## am-HfO2 with a surface F concentration of 6.7 at./nm², C atom (bonded to 2 O and C) of intact adsorbed acetic acid, adsorption density 0.84 nm⁻²
r²SCAN on r²SCAN+rVV10 geometries results
remark: one small patch, and a learned potential made the glass; the surface is metastable, as it has a lower form; at best metastable, as a reacted form is lower; a bond of the surface opens
Bader charge of C (ground state): 1.59 e

## bare 4H-SiC(11-20), C atom (in CH3; bonded to 3 H, and to C of the surface) of reacted InMe3 (split into CH3In (on C and Si), CH3 (on Si) and CH3 (on C)), adsorption density 0.93 nm⁻²
r²SCAN on r²SCAN+rVV10 geometries results
remark: other products may be lower
Bader charge of C (ground state): -0.07 e
Bader charge of C (with the core hole, counting its charge): -1.10 e
adsorbate's gain of Bader electrons with the core hole (which overstates the charge transfer): 0.55